When solid Ba2(C9H10BN6)4 (C9H10BN6 has SMILES c1cnn([BH-](n2cccn2)n2cccn2)c1) (crystalline molecular solid, C2/c, 2 formula units per primitive unit cell, crystallographic disorder removed in the model) is calculated with rev-vdW-DF2, the average Ba-N bond distance is 2.937 angstrom, the average Ba-C bond distance is 3.182 angstrom, the shortest N···H contact between neighbouring molecules is 2.47 angstrom, the shortest C···H contact between neighbouring molecules is 2.68 angstrom and the minimum intermolecular H–H distance is 2.14 angstrom.